* Ag3RuBr2F6 [C2/m, no. 12]: DFT (r2SCAN) electron band mass 15.00 m0
* Ni3(PO4)(P2O7) [P21/c, no. 14]: r²SCAN+U electron band mass 9.80 m0
* Na2Mn2(C2O4)(SO3)2·2H2O [C2/c, no. 15]: r²SCAN+U+rVV10 electron band mass 24.00 m0
* Ta2Ni3Se8 [Pbam, no. 55]: DFT (r2SCAN) electron band mass 0.64 m0
* LaBiAl2O6 [Imm2, no. 44]: DFT (r2SCAN) electron band mass 0.41 m0
* GaPBr [R-3m, no. 166]: r²SCAN+rVV10 electron band mass 0.24 m0
* Cu2Te2O5Br2 [P-4]: DFT (r2SCAN) electron band mass 14.00 m0
* Ba4AgSb3O12 [Im-3m, no. 229]: DFT (r2SCAN) electron band mass 0.27 m0
* NaZn3(H2AsO4)(AsO4)2 [C2/c]: DFT (r2SCAN) electron band mass 0.36 m0
* LiZnF4 [P21/c, no. 14]: DFT (r2SCAN) electron band mass 3.40 m0
* K2UO2S2 [C2/m, no. 12]: DFT (r2SCAN) electron band mass 9.10 m0
* Pd(NO3)2·2H2O [P21/c, no. 14]: r²SCAN+rVV10 electron band mass 4.20 m0
* Li4Sc3PuSe8 [R-3m, no. 166]: DFT (r2SCAN) electron band mass 4.70 m0
* Tl5NbS4Cl2 [Amm2]: r²SCAN+rVV10 electron band mass 1.50 m0
* ZrGeTe3Se [Cmc21, no. 36]: r²SCAN+rVV10 electron band mass 0.48 m0
* NaMnMoF6 [P-31c]: r²SCAN+U electron band mass 0.58 m0
* Zn3MnO4 [Pmn21, no. 31]: r²SCAN+U electron band mass 0.17 m0
* KCoCrSe3 [P21/m, no. 11]: DFT (r2SCAN) electron band mass 3.40 m0
* BaAuPuS3 [Cmcm, no. 63]: DFT (r2SCAN) electron band mass 7.90 m0
* RbScGeTe3 [P21/m, no. 11]: r²SCAN+rVV10 electron band mass 0.37 m0
* C27H26O5S [P1]: r²SCAN+rVV10 electron band mass 3.10 m0
* Sc2Se3 [R-3m, no. 166]: r²SCAN+rVV10 electron band mass 0.69 m0
* Ba2CrUO6 [Fm-3m, no. 225]: r²SCAN+U electron band mass 1.90 m0
* InSiTe [R-3m, no. 166]: r²SCAN+rVV10 electron band mass 0.17 m0